Computed values

We ran r²SCAN+U, with Eu²⁺ and U = 5 eV on europium hydride chloride (P4/nmm) and found that its band gap with the 4f electrons by r2SCAN+U is 2.34 eV.
We ran r²SCAN+U, with Eu²⁺ and U = 5 eV on EuBeSiS₄ (I222) and found that its band gap with the 4f electrons by r2SCAN+U is 2.91 eV.
We ran r²SCAN+U, with Eu³⁺ and U = 5 eV on xenotime-type europium arsenate (U: 5, valence: 3) and found that its band gap with the 4f electrons by r2SCAN+U is 2.50 eV.
We ran r²SCAN+U, with Eu²⁺ and U = 5 eV on EuTeS₃ (R3c) and found that its band gap with the 4f electrons by r2SCAN+U is 1.46 eV.
When EuB₂OF₆ (P1) is calculated with r²SCAN+U, with Eu²⁺ and U = 5 eV, the band gap with the 4f electrons by r2SCAN+U is 4.84 eV.
We ran r²SCAN+U, with Eu²⁺ and U = 5 eV on EuNi₄Cu (P6/mmm) and found that its band gap with the 4f electrons by r2SCAN+U is 0.00 eV.
When Eu(OH)Br (R3m) is calculated with r²SCAN+U, with Eu²⁺ and U = 5 eV, the band gap with the 4f electrons by r2SCAN+U is 2.73 eV.
When HoAgSe₂ (P2₁2₁2₁) (U: 5, valence: 3) is calculated with r²SCAN+U, with Ho³⁺ and U = 5 eV, the band gap with the 4f electrons by r2SCAN+U is 1.44 eV.
When Eu₈Cl₁₅F (Pm) is calculated with r²SCAN+U, with Eu²⁺ and U = 5 eV, the band gap with the 4f electrons by r2SCAN+U is 3.47 eV.
We ran r²SCAN+U, with Eu²⁺ and U = 5 eV on Eu3Cu2P3 (R-3m) and found that its band gap with the 4f electrons by r2SCAN+U is 0.00 eV.
When Eu2SiO4 (P21) is calculated with r²SCAN+U, with Eu²⁺ and U = 5 eV, the band gap with the 4f electrons by r2SCAN+U is 2.50 eV.
When EuAlSiN₃ (P2₁) is calculated with r²SCAN+U, with Eu²⁺ and U = 5 eV, the band gap with the 4f electrons by r2SCAN+U is 2.28 eV.
We ran r²SCAN+U, with Eu²⁺ and U = 5 eV on EuB₂O₃F₂ (P6₃cm) and found that its band gap with the 4f electrons by r2SCAN+U is 5.00 eV.
When KEu₂InS₄ (I-42m) is calculated with r²SCAN+U, with Eu²⁺ and U = 5 eV, the band gap with the 4f electrons by r2SCAN+U is 2.13 eV.
We ran r²SCAN+U, with Eu²⁺ and U = 5 eV on europium(II) sulfate (P2₁/m) and found that its band gap with the 4f electrons by r2SCAN+U is 4.25 eV.
We ran r²SCAN+U, with Eu³⁺ and U = 5 eV on Eu₂O₂(CO₃) (Cmcm) (U: 5, valence: 3) and found that its band gap with the 4f electrons by r2SCAN+U is 2.12 eV.
When EuSiF₆ (R-3m) is calculated with r²SCAN+U, with Eu²⁺ and U = 5 eV, the band gap with the 4f electrons by r2SCAN+U is 4.77 eV.
When EuTe (P63/mmc) is calculated with r²SCAN+U, with Eu²⁺ and U = 5 eV, the band gap with the 4f electrons by r2SCAN+U is 0.93 eV.
We ran r²SCAN+U, with Yb²⁺ and U = 5 eV on La₂YbSb₄ (P-4m2) (U: 5, valence: 2) and found that its band gap with the 4f electrons by r2SCAN+U is 0.00 eV.
When europium(II) carbonate (R32) is calculated with r²SCAN+U, with Eu²⁺ and U = 5 eV, the band gap with the 4f electrons by r2SCAN+U is 2.84 eV.
When SrEuP2O6 (P3m1) is calculated with r²SCAN+U, with Eu²⁺ and U = 5 eV, the band gap with the 4f electrons by r2SCAN+U is 3.67 eV.
We ran r²SCAN+U, with Eu²⁺ and U = 5 eV on EuTa₂O₆ (P-31m) and found that its band gap with the 4f electrons by r2SCAN+U is 1.90 eV.
When EuRhIr (Imma) is calculated with r²SCAN+U, with Eu²⁺ and U = 5 eV, the band gap with the 4f electrons by r2SCAN+U is 0.00 eV.
When CaEuOTe (P4/nmm) is calculated with r²SCAN+U, with Eu²⁺ and U = 5 eV, the band gap with the 4f electrons by r2SCAN+U is 0.77 eV.
We ran r²SCAN+U, with Eu²⁺ and U = 5 eV on SrCaEuO3 (C2/c) and found that its band gap with the 4f electrons by r2SCAN+U is 1.21 eV.
We ran r²SCAN+U, with Gd³⁺ and U = 5 eV on GdBi₃O₆ (P2/c) (U: 5, valence: 3) and found that its band gap with the 4f electrons by r2SCAN+U is 1.42 eV.
We ran r²SCAN+U, with Eu²⁺ and U = 5 eV on EuBrCl (P4/nmm) and found that its band gap with the 4f electrons by r2SCAN+U is 3.54 eV.
When EuAs2O4 (Aea2) is calculated with r²SCAN+U, with Eu²⁺ and U = 5 eV, the band gap with the 4f electrons by r2SCAN+U is 0.98 eV.
We ran r²SCAN+U, with Eu²⁺ and U = 5 eV on EuGaF₅ (P2₁) and found that its band gap with the 4f electrons by r2SCAN+U is 2.71 eV.